{"compound": "In2AlN3", "space_group": "P-3m1", "system": "-2.4% biaxial strain in the (0001) plane, other dimensions held", "method": "r²SCAN0", "calculated minimum direct band gap [eV]": 3.689}